According to HSE06 on r²SCAN+rVV10 geometries, an m-Hf0.5Zr0.5O2 (-101) slab in vacuum (P21/c, 6 cation layers) (alternating Hf and Zr planes, bare surfaces) (remark: not checked against measurements; the k-mesh can miss a band edge) has a χ (bulk CBM, two-surface average) of 2.11 eV.
According to one-shot HSE06 on r²SCAN+rVV10 orbitals and geometries, an isolated slab with 4 metal-atom layers built from bulk ferroelectric Pca21 ZrO2 in the (110) orientation (without surface passivation, polar axis along [001]) (remark: not checked against measurements; the k-mesh can miss a band edge) has a χ (bulk CBM, two-surface average) of 1.27 eV.
According to HSE06 on r²SCAN+rVV10 geometries, a free-standing (112) film of 8 cation layers cut from tetragonal (P42/nmc) HfO2 (indexed on a 3.6 × 3.6 × 5.2 Å cell, at -1.5% biaxial strain, bare) (remark: not checked against measurements; it may have no barrier to the lower form; only metastable; the k-mesh can miss a band edge) has a χ (bulk CBM, two-surface average) of 1.77 eV.